formula & space group & case & theory & remark & calculated energy band gap [eV] \\
\hline
Hg$_{2}$SnSiP$_{4}$ & I$\bar{4}$ & - & HSE06 & - & 1.24 \\
MoAu$_{2}$ & Cmcm & on the lattice of MoPd2 & PBEsol+DMFT & - & 0.00 \\
ScIrRh$_{2}$ & P4/mmm & - & HSEsol & - & 0.00 \\
CeNiSi & P6$_{3}$/mmc & on the lattice of CeNiGe & HSE06 & - & 0.47 \\
Y$_{3}$PSb$_{2}$ & P$\bar{3}$m1 & +1.5% biaxial strain in the (0001) plane & HSE06 & - & 0.00 \\
Y$_{5}$Lu$_{3}$Sb$_{8}$ & R$\bar{3}$m & - & HSE06 & - & 0.00 \\
Ga$_{4}$Al$_{3}$N$_{7}$ & R3m & - & HSEsol & - & 2.99 \\
C$_{22}$H$_{12}$S$_{2}$ & P2$_{1}$ & +4.5% shear strain between [010] and [100] & evGW0@r2SCAN & doubtful: the cells may differ in a second way, such as a distortion that only some of them made, so their differences needn't come from the stated change & 3.00 \\